Computed values

compound, symmetry, system, functional, remark, surface formation energy [J/m^2]
Rb3AsTe3(210), "C2/c, #15", -, r²SCAN+rVV10, -, 0.25
BaCa4Ge2N6, C2/m, (11-3) surface, r2SCAN meta-GGA, -, 0.89
CZSiS (Cu2ZnSiS4), "Pc, #7", (011) face, r2SCAN meta-GGA, -, 0.40
TaLiN2(100), "I-42d, #122", -, r2SCAN meta-GGA, may be polar, 2.74
Al2GaZn4Au3Li10As10(131), "C2, #5", -, r2SCAN meta-GGA, -, 0.55
trifluorosulfonium tetrafluoroborate ((SF3)(BF4)), "I-42m, #121", (100) face, r2SCAN meta-GGA, -, 0.03
Ga4In2Li(120), "Fmmm, #69", -, r2SCAN meta-GGA, -, 0.51
Au3Hf2(112), "I4/mmm, #139", -, r²SCAN+rVV10, -, 1.80
Tl5HgZrLu(001), "P4/mmm, #123", -, r2SCAN meta-GGA, -, 0.64
MnMgO3 ilmenite(10-17), -, -, r²SCAN+U, -, 1.38
Ta3W4GeSi13, C2, (100) surface, r²SCAN+rVV10, -, 2.36
NiLaSrO4(101), "I4mm, #107", -, r2SCAN meta-GGA, -, 1.21